First-principles data

Compound	Case	Functional	Remark	Result
clean ZrN(100) slab	etch step *Zr + *NH2 + HF(g) → *Zr-F + NH3(g) (HF turning NH2 into NH3; once the site has reacted with 2 HF), surface unit cell of 1.36 nm²	r²SCAN+rVV10	not checked against measurements; a better way to the gas may need less	energy change on desorption of the gaseous product 1.74 eV
gas-phase ligand-exchange reaction MoHCl3 + SiH4 → MoH2Cl2 + SiH3Cl	-	ωB97M-V//ωB97X-D3(BJ)	-	Eckart tunnelling factor κ at 100 °C for the highest TS 1; Eckart tunnelling factor κ at 200 °C for the highest TS 1; Eckart tunnelling factor κ at 300 °C for the highest TS 1; Eckart tunnelling factor κ at 400 °C for the highest TS 1
H-Si(100) surface (2×1, 1 H on each dimer atom)	etch step (*Si)2(*SiH)SiH + H(g) → (*Si)2SiH2 + *SiH• (H• breaking the Si-Si dimer bond; biaxially strained by +2%), 1.23 nm² supercell	r²SCAN+rVV10	-	change Δp in the outward component of the cell's electric dipole moment from the starting surface to the final state with products adsorbed 0.00 e Å
nitrogen ingress at the (111) face of molybdenum	weakest-bound N_ads of 3 per cell (5.8 atoms nm⁻²), starting in the first 2.15 Å below the surface and ending 2.15–4.3 Å below it, both at minimum-energy sites, coadsorbates staying on the surface	RPBE on rescaled rev-vdW-DF2 geometries	not checked against measurements	E_a (overall, without ZPE) 1.50 eV